Calculated properties

We ran DFT-PBEsol on neutral V_Si (site 2 of 5) in ordered Ge0.5Si2.5N4 (Pm) (supercell size: 28 atoms) and found that its net spin moment of the cell is 3.991 μB and its largest spin moment on one atom is 0.657 μB.
We ran DFT-PBEsol on Pb substituting for Ga in GaAl3O6 (R-3) (1 in 4) and found that its net spin moment of the cell is 0.926 μB and its largest spin moment on one atom is 0.236 μB.
When P_Se (site 1 of 3) in ordered CdSe0.75Te0.25 (P3m1) (biaxial ε∥ = +2.4% on (0001), doping level 1/12) is calculated with DFT-PBE (remark: doubtful), the net spin moment of the cell is 0.129 μB and the largest spin moment on one atom is 0.019 μB.
We ran DFT (LDA) on Si substituting for Sb in In3P2Sb (P3m1) (1 in 4) (remark: doubtful: the moment doesn't fit the electron count, so bands are partly filled on this k-mesh) and found that its net spin moment of the cell is 0.640 μB and its largest spin moment on one atom is 0.134 μB.
We ran r2SCAN+D4 on neutral V_Al (4-fold site) in GaAl2B3N6 (Cm) (supercell size: 36 atoms) (remark: doubtful: the moment doesn't fit the electron count, so bands are partly filled on this k-mesh) and found that its net spin moment of the cell is 2.646 μB and its largest spin moment on one atom is 0.624 μB.
When a neutral Ga vacancy (site 1 of 3) in Ga3AlO6 (R3) (40-atom cell) is calculated with DFT-PBE, the net spin moment of the cell is 2.999 μB and the largest spin moment on one atom is 0.408 μB.
We ran B3LYP on Sn_Sc (9-fold site) in ScSbSeTe2 (Cm) (1 of 6 replaced) (remark: doubtful) and found that its net spin moment of the cell is 1 μB.
We ran DFT-PBEsol on Al_Sn in ordered Sn0.1Ge0.1Si0.8 (R3m) (1 of 4 replaced) (remark: doubtful: the moment doesn't fit the electron count, so bands are partly filled on this k-mesh) and found that its net spin moment of the cell is 0.557 μB and its largest spin moment on one atom is 0.036 μB.
When Bi_Pb in lead fluoride (Immm) (biaxial ε∥ = +1.6% on (110), doping level 1/8) is calculated with DFT-r2SCAN (remark: doubtful), the net spin moment of the cell is 0.332 μB and the largest spin moment on one atom is 0.065 μB.
We ran revPBE+D3(BJ) on Ge_As in ordered InP0.75As0.25 (R3m) (1 of 4 replaced) (remark: doubtful: the moment doesn't fit the electron count, so bands are partly filled on this k-mesh) and found that its net spin moment of the cell is 0.559 μB and its largest spin moment on one atom is 0.106 μB.
We ran DFT (LDA) on Ir_Fe in marcasite-type iron diselenide (1 of 8 replaced) (remark: doubtful: the moment doesn't fit the electron count, so bands are partly filled on this k-mesh) and found that its net spin moment of the cell is 0.720 μB and its largest spin moment on one atom is 0.132 μB.
We ran vdW-DF-C09 on B substituting for Si in alpha-cristobalite SiO2 (P41212) (12.5% B) and found that its net spin moment of the cell is 1 μB and its largest spin moment on one atom is 0.210 μB.
We ran DFT-r2SCAN on N_O (site 1 of 3) in B-tantalum pentoxide (C2/c) (doped with 10% nitrogen) and found that its net spin moment of the cell is 1 μB.
When Mn substituting for Co in CoAl2O4 (Fd-3m) (1 in 4) is calculated with LDA+U, the net spin moment of the cell is 2 μB and the largest spin moment on one atom is 4.504 μB.
We ran DFT-r2SCAN on neutral Cu_i in H6AlO4Cl (C2/c) (supercell size: 48 atoms) and found that its net spin moment of the cell is 1 μB and its largest spin moment on one atom is 0.193 μB.
When Ga_Si (site 1 of 2) in HfZrSi2O8 (I-4m2) (1 of 6 replaced) is calculated with DFT-PBEsol (remark: doubtful: the moment doesn't fit the electron count, so bands are partly filled on this k-mesh), the net spin moment of the cell is 0.778 μB and the largest spin moment on one atom is 0.072 μB.
We ran PBE+D3(BJ) on In_Ge in KAgGeF6 (F-43m) (1 of 4 replaced) and found that its net spin moment of the cell is 1 μB and its largest spin moment on one atom is 0.243 μB.
When Cl_S (site 3 of 4) in vanadium tungsten niobium sulfide VW2NbS8 (Pmm2) (1 of 16 replaced) is calculated with r2SCAN+D3(BJ)-ATM (remark: doubtful), the net spin moment of the cell is 3.185 μB and the largest spin moment on one atom is 1.036 μB.
When Si substituting for Ga in In3GaSe3S (P3m1) (1 in 4) is calculated with rVV10 (remark: doubtful), the net spin moment of the cell is 0.187 μB and the largest spin moment on one atom is 0.019 μB.
When neutral V_Co in cobalt iron silicide Co2FeSi (Fm-3m) (supercell size: 32 atoms) is calculated with DFT (LDA), the net spin moment of the cell is 38.06 μB and the largest spin moment on one atom is 2.741 μB.
We ran DFT-r2SCAN on Sn substituting for As (next to 4 In) in In5AlP4As2 (P3m1) (1 in 8) (remark: doubtful: the moment doesn't fit the electron count, so bands are partly filled on this k-mesh) and found that its net spin moment of the cell is 0.556 μB and its largest spin moment on one atom is 0.136 μB.
We ran DFT-PBEsol on Bi substituting for Ge (site 1 of 3) in Si3Ge3N8 (Pm) (1 in 6) (remark: doubtful) and found that its net spin moment of the cell is 0.499 μB and its largest spin moment on one atom is 0.093 μB.
We ran DFT-r2SCAN on neutral N_i in HfSi5N8 (I-4) (supercell size: 28 atoms) and found that its net spin moment of the cell is 1 μB and its largest spin moment on one atom is 0.293 μB.
When Hg substituting for Al in AlB3N4 (Pm) (1 in 4) is calculated with DFT (LDA), the net spin moment of the cell is 1 μB and the largest spin moment on one atom is 0.149 μB.
We ran PBE+D3(BJ) on Bi_S (next to 3 W) in WMoS2Se2 (P3m1) (biaxial ε∥ = +1.5% on (0001), doping level 1/8) (remark: doubtful: the moment doesn't fit the electron count, so bands are partly filled on this k-mesh) and found that its net spin moment of the cell is 0.849 μB and its largest spin moment on one atom is 0.097 μB.
We ran DFT-HSE06 on W_Mo in molybdenum gallium sulfide Mo4GaS8 (F-43m) (1 of 8 replaced) and found that its net spin moment of the cell is 2 μB and its largest spin moment on one atom is 0.221 μB.
When neutral V_As (site 5 of 7) in Ga3B4As7 (Cm) (supercell size: 42 atoms) is calculated with DFT-PBEsol (remark: doubtful: the moment doesn't fit the electron count, so bands are partly filled on this k-mesh), the net spin moment of the cell is 1.409 μB and the largest spin moment on one atom is 0.262 μB.
When neutral V_Mg (site 3 of 4) in ordered Mg0.875Zn0.125O (Cmmm) (supercell size: 64 atoms) is calculated with RPBE, the net spin moment of the cell is 1.957 μB and the largest spin moment on one atom is 0.190 μB.
When neutral V_P in B4SbP3 (P-43m) (supercell size: 32 atoms) is calculated with DFT-HSE06 (remark: doubtful), the net spin moment of the cell is 0.500 μB and the largest spin moment on one atom is 0.047 μB.
When Sb_Se in Mg2Zn2S3Se (P3m1) ((0001) biaxial strain ε∥ = +1.6% (ordered-cell indexing), 1 of 4 sublattice sites) is calculated with DFT-PBEsol (remark: doubtful: the moment doesn't fit the electron count, so bands are partly filled on this k-mesh), the net spin moment of the cell is 0.556 μB and the largest spin moment on one atom is 0.130 μB.
When neutral Li_i in yttrium lutetium tantalum oxide YLuTa2O8 (P2) (supercell size: 24 atoms) is calculated with optB88-vdW, the net spin moment of the cell is 0.994 μB and the largest spin moment on one atom is 0.341 μB.
We ran DFT-PBE on Pb substituting for Al in AlBN2 (P3m1) (1 in 9) and found that its net spin moment of the cell is 1 μB and its largest spin moment on one atom is 0.258 μB.